Simulation summary

formula, system, method, remark, stable charge across the gap of amorphous In2O3 [e]
vacant O site with 2 neighboring Hf exchanged for 2 La near the boundary between an amorphous HfO₂ film and the underlying amorphous In₂O₃, 2.0 Å into the amorphous HfO2 from interface 1, DFT (r2SCAN), one site in one model; shallow levels aren't counted, 0.00